Computed values

crystal & symmetry & case & theory & result \\
\hline
B20 NiSi & P213 & Li substituting for Ni, 1 in 16 & HSE06 & energy of substitution 1.3 eV \\
AlCuNiZr & P-6m2 & $\mathrm{Hf_{Zr}}$ defect (8-fold site), on 1 of 8 sublattice sites & r2SCAN & density of states within about 0.4 eV of the Fermi energy 0.518 states/eV per atom \\
RhNb$_{4}$Ti$_{4}$ & I4/mmm & vanadium on the Nb site, on 1 of 12 sublattice sites & PET-MAD-S 1.6 (machine-learned potential) & energy of substitution 0.1 eV \\
PtRhO$_{2}$ & R-3m & - & PBEsol+DMFT & largest long-lived d-shell local moment in the paramagnetic state 0.000 μB; highest instantaneous on-site magnetic moment of the d electrons 1.029 μB; QP mass enhancement 1.002 \\